Simulation summary

When B on Si's site next to Mg on Si's site in 4H-SiC (P63mc) (4H polytype, charge 0, spin 3/2, on the quasi-cubic site of Si and the quasi-cubic site of Si, about C1 symmetry, nucleus: Si with 4 C at 1.85 to 1.88 Å, 5.08 Å from the atom with the most spin) is calculated with r2SCAN on HSE06 geometries (remark: the ground state is unsure), the N↑ − N↓ in the atom's Voronoi cell is 0.001 electrons.
When the vacancy-tungsten pair (VO–WHf) in monoclinic hafnium dioxide (P2_1/c) (charge +2, spin 1, on the O site with 3 Hf at a mean 2.08 Å, about C1 symmetry, nucleus: Hf with 7 O at 2.04 to 2.23 Å, 3.37 Å from the atom with the most spin) is calculated with DD-PBE0 on HSE06 geometries, the N↑ − N↓ in the atom's Voronoi cell is 0.008 electrons.